DFT results

aqueous-phase HF$_2$⁻ attack cleaving the Si–O linkage of a SiF$_3$-OAs(OH)$_2$ cluster representing arsenic-doped oxide, associative pathway, 3 additional explicit waters, etchant concentration 1 mol/L | PBE0-D3(BJ)/SMD//B3LYP-D4 (remark: this method missed its lab check) | relative Gibbs energy of intermediate 3 (adduct, 25 °C, separated reactants = 0): -19.4 kJ/mol | Gibbs energy of the fourth transition state relative to the separated reactants (Si-F forms and H transfer, 25 °C): 7.9 kJ/mol | relative Gibbs energy of intermediate 4 (adduct, 25 °C, separated reactants taken as zero): -16.2 kJ/mol | relative Gibbs energy of intermediate 5 (adduct, 25 °C, separated reactants = 0): -34.2 kJ/mol | Gibbs energy of the sixth activated complex (Si-O cleavage) minus the summed Gibbs energies of the isolated reactants at 25 °C: -15.2 kJ/mol | free energy of the product complex with respect to the isolated reactants at 25 °C: -42.8 kJ/mol